DFT results

| Crystal | Space group | Theory | Result |
|---|---|---|---|
| cubic FeGaPtRu | F-43m | DFT-r2SCAN | real part ε1 of the complex permittivity for 633 nm light 13; imaginary part of the dielectric function at 633 nm 26 |
| tetragonal Ag6Si2Y | P4/mmm | DFT-r2SCAN | R at λ = 450 nm 51 %; R at λ = 550 nm 53 %; R at λ = 633 nm 63 %; R at λ = 650 nm 65 % |
| hexagonal AlCo3Hf2 | P63/mmc | DFT-r2SCAN | bulk modulus B 157 GPa |
| Ti4WCo3 | P4/mmm | DFT-r2SCAN | bare conduction-electron plasma energy Ep 4.16 eV; smallest eigenvalue of the unscreened plasma frequency tensor 3.16 eV; lowest plasmon frequency 14.91 eV; solar-weighted absorptance of an optically thick sample 43 %; T_lum (film thickness 10 nm) 19 %; hyperbolic spectral bandwidth Δ(ħω) 0.00 eV |
| orthorhombic AgGa2Y | Cmcm | DFT-r2SCAN | ρλ figure of merit along the worst transport axis 21.4 ×10⁻¹⁶ Ω m² |
| cubic AgBiCl6Fr2 | Fm-3m | r2SCAN+rVV10 | mean atoms-in-molecules (AIM) basin volume for Fr 42.6 Å^3; mean atoms-in-molecules (AIM) basin volume for Ag 18.2 Å^3; mean atoms-in-molecules (AIM) basin volume for Bi 19.9 Å^3; mean atoms-in-molecules (AIM) basin volume for Cl 31.4 Å^3 |
| rhombohedral Cu2FeS8Ti3 | R-3m | DFT-r2SCAN | formation energy from the elements -1.14 eV per atom |
| orthorhombic CoO6PbSe2 | Pna21 | r2SCAN+U | electron effective mass along the c axis 2.3 m0; me* along b 4.0 m0; me*[100] 20 m0 |
| CoRuIr | Cmcm | DFT-r2SCAN | cell volume per atom 13.0 Å3/atom |
| Y7Rh2Pd2 | Imm2 | DFT-r2SCAN | ρλ figure of merit along the worst transport axis 50.2 ×10⁻¹⁶ Ω m²; transport spin polarisation -12 % |
| orthorhombic lanthanum monogermanide (LaGe) | Pnma | DFT-r2SCAN | Ge 4p PDOS per atom integrated over occupied states 2.7; Ge 4p-band center vs. EF (occupied states) -2.40 eV |
| tetragonal Mo4Nb3W | P4/mmm | DFT-r2SCAN | density of states at the Fermi level with spin-orbit coupling 0.52 per eV per atom |
| BiSeI | P21/m | r2SCAN shifted to the HSE06 gap + SOC | refractive index nb at 589 nm 3.68; refractive index at 589 nm in a direction 22° from the a axis 3.62; refractive index n for 589 nm light polarised at 25° to the c axis 3.61 |
| SrGaIrO6 | P312 | DFT-r2SCAN | mass per unit volume 6.02 g/cm³ |
| triclinic C20H24N4O8 | P-1 | DFT-HSE06 | computed VBM–CBM gap 2.66 eV |
| monoclinic AuNb2Ta6 | C2/m | DFT-r2SCAN | absorption cross section per unit volume of a small sphere in water from 400 to 700 nm 15 μm²/μm³; absorption cross section per unit volume of a small sphere in water from 700 to 1350 nm 3.1 μm²/μm³ |